compound; symmetry; functional; result
Fe9(PO4)8; P-1; r²SCAN+U; effective mass m_n* for electrons 12° away from [011] 20 m₀
C21H13N3O2; P-1; r²SCAN+rVV10; "effective mass m_n* for electrons 12° away from [10−1] 4.8 m₀; effective mass m_n* for electrons 16° away from [101] 10 m₀"
SrTeS3; Pna21; r²SCAN+rVV10; "electron effective mass along the b axis 0.50 m₀; electron effective mass along [100] 0.50 m₀; electron effective mass m_e* along the c direction 2.0 m₀"
tetragonal CuHg2AlSe4; I-4; r²SCAN+rVV10; "effective mass of electrons in the (001) plane 0.041 m₀; electron effective mass m_e* along the c direction 0.052 m₀"
K3Nd2SbTe6; C2/m; r²SCAN+rVV10; "electron effective mass m_e* at 5° from the (001) normal 0.90 m₀; electron mass 5° off the a-axis 1.4 m₀; electron effective mass along the b axis 2.4 m₀"
monoclinic HgIn4I2Cl2; C2/m; r²SCAN+rVV10; "electron effective mass along a direction 20° from [001] 0.20 m₀; electron effective mass along the b axis 0.59 m₀; effective mass m_n* for electrons 18° away from [101] 2.4 m₀"
Mn(H2PO4)2·4H2O; P-1; r²SCAN+U+rVV10; "effective mass m_n* for electrons 13° away from [1−1−1] 0.51 m₀; effective mass of electrons in the plane perpendicular to that direction 0.50 m₀"
monoclinic La13Gd3O24; C2; DFT-r2SCAN; "electron mass 17° off the a-axis 0.76 m₀; effective mass of electrons in the plane perpendicular to that direction 0.73 m₀"
melilite-type Gd2Be2GeO7; -; DFT-r2SCAN; electron effective mass m_e* along the c direction 38 m₀
α-PtI4; -; r²SCAN+rVV10; "electron effective mass along the b axis 2.4 m₀; electron effective mass m_e* along the c direction 2.4 m₀; electron effective mass along [100] 5.7 m₀"
rhombohedral Co5AlO8; R-3m; r²SCAN+U; "effective mass of electrons in the (001) plane 1.0 m₀; electron effective mass m_e* along the c direction 1.2 m₀"
monoclinic Ca2N2I; C2/c; DFT-r2SCAN; "electron effective mass along the b axis 0.56 m₀; electron effective mass along a direction 13° from [001] 1.7 m₀; electron effective mass at 13° from the normal to the bc plane 12 m₀"
V2OF5; P1; r²SCAN+U; "electron effective mass at 5° from the b axis 9.0 m₀; electron effective mass at 6° from the normal to the bc plane 24 m₀"
tetragonal Ta4Ir5Sb5; I-4; DFT-r2SCAN; "effective mass of electrons in the (001) plane 0.88 m₀; electron effective mass m_e* along the c direction 0.41 m₀"
triclinic K3TcO2(CN)4; P-1; DFT-r2SCAN; "effective mass m_n* for electrons 17° away from [10−1] 9.7 m₀; effective mass m_n* for electrons 3° away from [101] 21 m₀; effective mass of electrons (11° from the normal to the a–c plane) 34 m₀"
monoclinic Ca2ScPuN4; P2/m; DFT-r2SCAN; "electron mass 2° off the a-axis 0.97 m₀; electron effective mass along the b axis 2.2 m₀; electron effective mass m_e* at 2° from the (001) normal 6.8 m₀"
trigonal Tl3PbZn2F9; P-3m1; DFT-r2SCAN; "effective mass of electrons in the (001) plane 1.0 m₀; electron effective mass m_e* along the c direction 0.89 m₀"
tetragonal RbInBr2; P4/mmm; r²SCAN+rVV10; "effective mass of electrons in the (001) plane 0.26 m₀; electron effective mass m_e* along the c direction 1.4 m₀"
tetragonal CuCoMnO4; P4122; r²SCAN+U; "effective mass of electrons in the (001) plane 1.4 m₀; electron effective mass m_e* along the c direction 0.88 m₀"
rhombohedral La3BiS6; R-3; r²SCAN+rVV10; "effective mass of electrons in the (001) plane 2.8 m₀; electron effective mass m_e* along the c direction 1.6 m₀"
triclinic Ca2As2O7; P-1; DFT-r2SCAN; "electron effective mass at 15° from the normal to the bc plane 0.44 m₀; electron effective mass along a direction 6° from [001] 0.50 m₀; electron effective mass at 15° from the b axis 0.57 m₀"
triclinic C16H16Ag2F6N2O6S4; P-1; r²SCAN+rVV10; "electron effective mass along [100] 1.4 m₀; electron effective mass m_e* at 10° from the (001) normal 40 m₀"
rhombohedral Ac6TeO12; R-3; DFT-r2SCAN; "effective mass of electrons in the (001) plane 0.57 m₀; electron effective mass m_e* along the c direction 0.64 m₀"
Fr4Ca3H10; I4/mmm; DFT-r2SCAN; effective mass of electrons in the (001) plane 0.41 m₀